crystal & case & theory & remark & s contribution to the local spin moment in the PAW sphere [electrons] & p-electron spin moment of the atom within its PAW sphere [electrons] \\
\hline
InGaZnO$_{4}$ (amorphous) & O atom (neighbours Ga at 1.85 Å (which has 4 O), In at 2.21 Å (5 O), In at 2.28 Å (5 O), Zn at 2.40 Å (5 O); 3.46 Å from the defect) at an O vacancy holding two H (charge +1; as one H on metal and a hydroxyl; the missing O was bonded to 1 In and 2 Ga; nearest metals Ga at 2.0 Å, Ga at 2.2 Å, In at 2.3 Å, Zn at 2.9 Å and Zn at 3.0 Å) & LAK on r²SCAN geometries & a learned potential made the glass; it may ionize in a larger cell; this form is never the stable one in HSE06 & 0.008 & 0.032 \\